Computed values

- Au adatom on a free-standing 1H-WS2 monolayer containing a single top-layer S vacancy: HSE06+rVV10 on r2SCAN+rVV10 geometries (remark: the same calculation in r2SCAN+rVV10 missed its lab check) binding energy at the global-minimum site with respect to the free atom, positive if bound 2.93 eV, ΔETS for atom permeation, referenced to the gas-phase atom 3.71 eV, most favourable site energy, adatom on the perfect sheet taken as zero -2.20 eV, transition-state energy of through-layer migration, adatom on the pristine layer as reference 4.44 eV
- Al in Fm-3m, F-F pair (F off-centre on a vacant Al site), 108-site supercell, 2.27 Å apart, on lattice sites 2.82 Å apart, sharing no host neighbours, each F beside 2 Al: PBEsol on rescaled r2SCAN geometries (remark: the same calculation in r2SCAN missed its lab check on indium's pairs in Cu and Ag; takes r2SCAN's k-mesh correction, which is too large for this functional; may include binding to the vacancy beside F; the interaction reaches far, so further shells and periodic images may matter) binding energy (positive for attraction) 0.946 eV